Computed values

Al$_5$FeHf [P4/mmm], Mo atom occupying a Fe lattice site (Mo$_{Fe}$), 1 in 4 / GGA-PBEsol / substitution energy: 1.9 eV
Li2BaMg2Si2 [R-3m], Au substituting for Li, 1 in 14 / BLYP (remark: doubtful: it includes the strain energy of another functional's geometry) / substitution energy: -0.3 eV